DFT results

1. hydrogen-passivated Si$_{0.5}$Ge$_{0.5}$(100)-2×1 surface with a single H bonded to every dimer atom, etch step (*Ge)(*GeH)(*Si)SiH + Cl2(g) → (*Ge)(*GeH)SiHCl + *SiCl (Cl2 breaking the Si-Si back bond), at the Si that starts bonded to H at 1.49, Si at 2.36, Ge at 2.40 and Ge at 2.45 Å, whose 2.36 Å bond breaks, 1.22 nm² cell: r2SCAN+rVV10 (remark: one random arrangement of the alloy) zero-point term in the energy of reaction, referenced to the separated reactants 0.05 eV
2. diamond(100)-2×1 with two H per surface dimer, one on each atom, etch step (*C)2(*CH)CH + F2(g) → (*C)2CHF + *CHF (F2 breaking the C-C dimer bond), 1.01 nm² cell: r2SCAN+rVV10 zero-point correction to ΔE$_r$, infinitely separated reactants to product 0.18 eV
3. F-terminated Ge(110) (one F per surface Ge atom), etch step (*Ge)GeF3 + HF(g) → *GeH + GeF4(g) (HF breaking the last Ge-Ge back bond; once the site has reacted with 2 F2), 1.36 nm² cell: r2SCAN+rVV10 (remark: may include the relief of strain in an etched pit; other bonds change too) ZPE correction to the reaction energy (separated reactants → separated products) -0.01 eV
4. β-ZrF$_4$(100) carrying one extra ZrF$_4$ formula unit, ligand transfer F* + Zn(C2H5)2 → C2H5* + ZnF(C2H5), which hands C2H5 to the added Zr atom (originally bonded to 6 F), 1.54 nm² cell: r2SCAN+rVV10 (remark: the product has a lower form) ZPE correction to the reaction energy (separated reactants → separated products) -0.01 eV